First-principles data

## PuBrF6 (C2/m)
r²SCAN+rVV10 results
energy above the convex hull: 133 meV/atom
cohesion energy: 3.94 eV per atom
mass per unit volume: 5.28 g/cm^3
ΔEf with SOC: -2.676 eV per atom

## YbPu(BO3)2 (R-3)
r²SCAN results
B–O nearest-neighbor distance: 1.38 Å
Yb–O nearest-neighbor distance: 2.29 Å
Pu–O nearest-neighbor distance: 2.34 Å

## YAgSi (P-62m)
r²SCAN results
stiffness matrix element C11: 161 GPa
stiffness matrix element C12: 51.4 GPa
stiffness matrix element C13: 64.0 GPa
stiffness matrix element C33: 170 GPa
stiffness matrix element C44: 71.2 GPa

## Ti2Co5ZnB2 (P4/mbm)
r²SCAN results
Ti 3d contribution to N(EF) in states per eV per Ti atom: 0.41
Co 3d contribution to N(EF) in states per eV per Co atom: 0.33
Zn 3d contribution to N(EF) in states per eV per Zn atom: 0.020
B 2p contribution to N(EF) in states per eV per B atom: 0.084

## rutile-type palladium difluoride (P42/mnm)
r²SCAN results
average palladium spin moment with its induced spin polarisation included: 2 Bohr magnetons

## CoIn(BO3)2 (R-3)
r²SCAN+U results
atomic volume: 9 Å³ per atom

## HfCu6Si2 (P4/mmm)
r²SCAN results
Im ε_inter at ħω = 3 eV: 14
Im ε_inter at ħω = 5 eV: 8.3

## InSnBr2F (P21/m)
r²SCAN+rVV10 results
atomic volume: 27 Å³ per atom